compound	system	functional	remark	result
amorphous In-Ga-O with In:Ga = 1:1	O atom (neighbours In at 2.04 Å (which has 5 O), In at 2.05 Å (5 O), In at 2.22 Å (5 O); 2.55 Å from the defect) at an O vacancy holding one H (charge -1; as H on metal; the missing O was bonded to 3 In and 1 Ga; nearest metals In at 1.6 Å, Ga at 1.7 Å, In at 2.4 Å, In at 2.4 Å and Ga at 3.6 Å)	HSE06 on r2SCAN geometries	such values missed their lab check; a learned potential made the glass; metals trap two of the electrons, and in HSE06 such forms are almost never as stable as charge +1; the sign means little, as η is near 1	quadrupole coupling C_Q of ¹⁷O 3.53 MHz; field-gradient asymmetry η 0.96
amorphous In-Ga-O with In:Ga = 3:1	O atom (bonded to 3 In; to 4 In without the defect; 1.98 Å from the defect) at an O vacancy (charge +2; the missing O was bonded to 3 In and 1 Ga; nearest metals In at 2.0 Å, In at 2.0 Å, Ga at 2.2 Å, In at 2.6 Å and Ga at 3.7 Å)	HSE06 on r2SCAN geometries	such values missed their lab check; a learned potential made the glass	quadrupole coupling C_Q of ¹⁷O 4.97 MHz
amorphous In-Ga-O with In:Ga = 1:5	O atom (bonded to 3 Ga; 3.21 Å from the defect) at an O vacancy holding one H (charge +1; as H on metal; the missing O was bonded to 1 In and 2 Ga; nearest metals Ga at 1.7 Å, In at 2.1 Å, Ga at 2.3 Å, Ga at 3.2 Å and Ga at 3.4 Å)	r2SCAN	such values missed their lab check; a learned potential made the glass	quadrupole coupling C_Q of ¹⁷O 4.70 MHz; field-gradient asymmetry η 0.55
amorphous multicomponent oxide with In, Ga and Zn cations in a mole ratio of 1:2:1	O atom (neighbours Ga at 1.88 Å (which has 4 O), In at 2.07 Å (4 O), Zn at 2.09 Å (4 O), Ga at 2.11 Å (5 O); 2.47 Å from the defect) at an O vacancy (charge +2; the missing O was bonded to 2 In, 1 Ga and 1 Zn; nearest metals Ga at 2.1 Å, In at 2.3 Å, Zn at 2.6 Å, In at 3.1 Å and Zn at 3.3 Å)	HSE06 on r2SCAN geometries	such values missed their lab check; a learned potential made the glass	quadrupole coupling C_Q of ¹⁷O 3.54 MHz; field-gradient asymmetry η 0.49
Ga₂O₃ in the amorphous phase	O atom (bonded to 3 Ga; 3.15 Å from the defect) at interstitial H (charge +1; as a hydroxyl; nearest metals Ga at 2.5 Å, Ga at 2.5 Å, Ga at 2.7 Å, Ga at 2.9 Å and Ga at 3.1 Å)	HSE06 on r2SCAN geometries	such values missed their lab check; a learned potential made the glass	quadrupole coupling C_Q of ¹⁷O 5.68 MHz
amorphous In-Zn oxide (In:Zn = 5:1)	O atom (bonded to 4 In; 3.52 Å from the defect) at interstitial H (charge -1; as a hydroxyl; nearest metals Zn at 2.4 Å, In at 2.6 Å, In at 2.6 Å, In at 2.7 Å and In at 2.9 Å)	HSE06 on r2SCAN geometries	such values missed their lab check; a learned potential made the glass; metals trap two of the electrons, and in HSE06 such forms are almost never as stable as charge +1; includes a lasting rearrangement of the glass	quadrupole coupling C_Q of ¹⁷O 3.37 MHz
amorphous Ga-Zn oxide (Ga:Zn = 5:1)	O atom (bonded to 2 Ga and 1 Zn; 2.96 Å from the defect) at an O vacancy (charge 0; the missing O was bonded to 3 Ga; nearest metals Ga at 1.6 Å, Ga at 1.6 Å, Ga at 2.9 Å, Zn at 3.7 Å and Ga at 3.7 Å)	r2SCAN	such values missed their lab check; a learned potential made the glass	quadrupole coupling C_Q of ¹⁷O 5.04 MHz; field-gradient asymmetry η 0.47
amorphous multicomponent oxide with In, Ga and Zn cations in a mole ratio of 2:1:3	O atom (bonded to 1 In and 3 Zn; 2.90 Å from the defect) at two interstitial H from a split H2 (charge 0; as one H on metal and a hydroxyl; the metals nearest to either H are Zn at 1.7 Å, Zn at 1.8 Å, Zn at 2.2 Å, In at 2.6 Å and In at 2.8 Å)	r2SCAN	such values missed their lab check; a learned potential made the glass	quadrupole coupling C_Q of ¹⁷O -1.52 MHz; field-gradient asymmetry η 0.58